Task: estimate the G₀W₀@r2SCAN result for PtPd3Cs2Se6 (space group R-3m, #166) (start: r²SCAN, carriers: electrons).
Answer: assured electron density-of-states effective mass (G0W0) 2.22 m0, electron complexity factor (G0W0) 4.8 and assured Fermi surface complexity factor for electrons from G0W0 4.8